Simulation summary

BaLaFeBiO6 (space group Cm) by BLYP → density of states within about 0.2 eV of the Fermi energy 0.126 states/eV per atom, spin polarization around the Fermi energy 76.29 %, largest on-site spin moment 3.391 Bohr magnetons
CoPt₃ (space group P4/mmm, #123) by OFR2 → density of states within about 0.2 eV of the Fermi energy 1.092 states/eV per atom, mean carrier speed at the Fermi energy 3.920 10⁵ m/s, spin polarization around the Fermi energy -17.39 %, largest on-site spin moment 2.028 Bohr magnetons [lab value: CoPt3 (Cu3Au type, Pm-3m): ordered moment 1.64 μB (for Co, atomically ordered)]
TiSe₂ (space group R3̄m, #166) by rev-vdW-DF2 → density of states within about 0.2 eV of the Fermi energy 0.316 states/eV per atom, mean carrier speed at the Fermi energy 3.907 10⁵ m/s, Voigt–Reuss–Hill shear modulus 15.62 GPa, VRH-averaged elastic modulus E 40.68 GPa, elastic stiffness constant C11 104.4 GPa, elastic stiffness constant C12 24.16 GPa
CoNi₄ (space group I4/mmm, #139), at the lattice parameters of RhNi₄ by DFT-LDA → density of states within about 0.2 eV of the Fermi energy 1.469 states/eV per atom, spin polarization around the Fermi energy -77.23 %, largest on-site spin moment 1.696 Bohr magnetons, m_L (most magnetic element) 0.088 Bohr magnetons
Ba₂PtCuSb₂ (space group P6̄m2, #187), biaxial ε_∥ = -3%, (0001) plane by TASK → density of states within about 0.2 eV of the Fermi energy 0.260 states/eV per atom
MnFe₆Ge (space group P6̄m2, #187), +2.4% strain applied along the [112̄0] axis by DFT (PBEsol) (remark: doubtful: the cells may differ in a second way, such as a distortion that only some of them made, so their differences needn't come from the stated change) → density of states within about 0.2 eV of the Fermi energy 1.066 states/eV per atom
CaSiS₃ (space group Pm3̄m, #221) by HISS → density of states within about 0.2 eV of the Fermi energy 0.289 states/eV per atom, Voigt–Reuss–Hill shear modulus 47.08 GPa, VRH-averaged elastic modulus E 119.5 GPa, elastic stiffness constant C11 135.2 GPa, elastic stiffness constant C12 61.54 GPa, elastic stiffness constant C44 55.46 GPa
ZrCuGa (space group P6₃/mmc, #194) by DFT (PBEsol) → density of states within about 0.2 eV of the Fermi energy 0.791 states/eV per atom
CaPdAg (space group Imma, #74) by HISS → density of states within about 0.2 eV of the Fermi energy 0.265 states/eV per atom
VNiGa (space group P6₃/mmc, #194) by rMS-RPBEl → density of states within about 0.2 eV of the Fermi energy 0.992 states/eV per atom
Ni₇Sn (space group P6̄m2, #187) by DFT (PBEsol) → density of states within about 0.2 eV of the Fermi energy 1.578 states/eV per atom, spin polarization around the Fermi energy -60.25 %, largest on-site spin moment 0.552 Bohr magnetons, magnetocrystalline anisotropy energy (MAE, easy axis positive) 0.005 meV atom⁻¹, E_MCA/V (easy axis positive) 0.064 MJ/m³, m_L (most magnetic element) 0.030 Bohr magnetons
Mn₂Ge (space group P6₃/mmc, #194) by WC → density of states within about 0.2 eV of the Fermi energy 0.942 states/eV per atom, spin polarization around the Fermi energy -20.15 %, largest on-site spin moment 2.090 Bohr magnetons, magnetocrystalline anisotropy energy (MAE, easy axis positive) 0.171 meV atom⁻¹, E_MCA/V (easy axis positive) 2.240 MJ/m³, m_L (most magnetic element) 0.038 Bohr magnetons
W₅Mn (space group Cmmm, #65) by DFT (PBEsol) → density of states within about 0.2 eV of the Fermi energy 0.859 states/eV per atom, spin polarization around the Fermi energy 41.96 %, Voigt–Reuss–Hill shear modulus 131.2 GPa, VRH-averaged elastic modulus E 341.9 GPa, largest on-site spin moment 1.461 Bohr magnetons, Poisson's ratio from the Hill-averaged bulk and shear moduli 0.303
Fe₅Al₄Si (space group P4/mmm, #123) by rev-vdW-DF2 → density of states within about 0.2 eV of the Fermi energy 1.015 states/eV per atom, spin polarization around the Fermi energy -50.60 %, largest on-site spin moment 0.680 Bohr magnetons
MoIr7 (space group P-6m2) by v2-sregTM → density of states within about 0.2 eV of the Fermi energy 0.966 states/eV per atom
CrZnO2 (space group R-3m) by r2SCAN meta-GGA → density of states within about 0.2 eV of the Fermi energy 0.351 states/eV per atom, mean carrier speed at the Fermi energy 3.184 10⁵ m/s, spin polarization around the Fermi energy 50.70 %, largest on-site spin moment 2.792 Bohr magnetons
CoPd3 (space group P4/nmm) by optB88-vdW → density of states within about 0.2 eV of the Fermi energy 1.429 states/eV per atom, spin polarization around the Fermi energy -26.50 %, largest on-site spin moment 1.797 Bohr magnetons [lab value: CoPd3 (phase not stated): ordered moment 1.92 μB (for Co, neutron diffraction)]
LiEuBi (space group P6₃/mmc, #194) by MGGAC → density of states within about 0.2 eV of the Fermi energy 1.461 states/eV per atom, spin polarization around the Fermi energy 99.91 %, largest on-site spin moment 6.614 Bohr magnetons
VCr₇ (space group I4/mmm, #139), under 4 GPa by HISS → density of states within about 0.2 eV of the Fermi energy 0.405 states/eV per atom
Y₂Pt₄ZnPb₃ (space group P4̄m2, #115) by mBEEF → density of states within about 0.2 eV of the Fermi energy 0.475 states/eV per atom
RbCd₄P₂Sb (space group R3̄m, #166), at the lattice parameters of RbCd₄P₂As by DFT (PBEsol) → density of states within about 0.2 eV of the Fermi energy 0.068 states/eV per atom
U2NiAgSn2 (space group P-6m2) by r2SCAN meta-GGA → density of states within about 0.2 eV of the Fermi energy 0.864 states/eV per atom, spin polarization around the Fermi energy 41.39 %, largest on-site spin moment 2.803 Bohr magnetons
Ir₅Au (space group Cmmm, #65), biaxial ε_∥ = +2%, (100) plane by r2SCAN meta-GGA → density of states within about 0.2 eV of the Fermi energy 1.304 states/eV per atom, E_strained − E_unstrained 17.38 meV atom⁻¹, average in-plane normal stress (+ tensile, − compressive) 9.034 GPa
MgAu₂Ga (space group Fm3̄m, #225) by DFT-LDA → density of states within about 0.2 eV of the Fermi energy 0.282 states/eV per atom, mean carrier speed at the Fermi energy 10.96 10⁵ m/s, Voigt–Reuss–Hill shear modulus 12.19 GPa, VRH-averaged elastic modulus E 35.31 GPa, elastic stiffness constant C11 115.2 GPa, elastic stiffness constant C12 114.2 GPa